DFT results

Q: What does r2SCAN give for the point defect Se_O (4-fold site) in orthorhombic LaTiO₃ (on 1 of 24 sublattice sites)?
A: The ΔE_sub is 5.50 eV.

Task: estimate the PBEsol result for a film, in (100) orientation, of PdZrAs₂ (slab thickness of about 8 Å, indexed in the ordered cell, Pd atoms nearest the surface replaced with Pt).
Answer: mean nearest-neighbor separation 2.574 Å, z_max − z_min of the atomic positions 6.631 Å and substituent–host nearest-neighbor distance in the film 2.422 Å

Q: What does PET-OMat-S (machine-learned potential) give for Fe2Pt3Ni (P4/mmm)?
A: The formation energy is -0.20 eV atom⁻¹.

Q: What does PBEsol give for HgZn2Cd2STe4 (C2)?
A: The E_mix (ref. HgZn₄STe₄ and HgCd₄STe₄, both I4̄) is 1.989 meV per atom.

Task: estimate the PBEsol result for CrPt₅ (Cmmm).
Answer: formation energy -0.17 eV atom⁻¹

Q: What does r2SCAN give for In₂Al₅P₄Sb₃ (Cm)?
A: The a-axis length is 13.82 Å, the b-axis lattice constant is 4.152 Å, the unit-cell parameter c is 12.46 Å and the conventional unit-cell parameter β is 95.92 degrees.

Q: What does optPBE-vdW give for D019 WCo₃?
A: The R at 589 nm is 68.49 %, the RI at 589 nm is 5.282, the k at 589 nm is 5.252, the RI at 193 nm is 1.056 and the k at 193 nm is 2.314.

Q: What does r2SCAN give for In₂AlGa₃N₂As₄ (P1)?
A: The density of states N(E) averaged over approximately EF ± 0.4 eV is 0.064 states/eV per atom.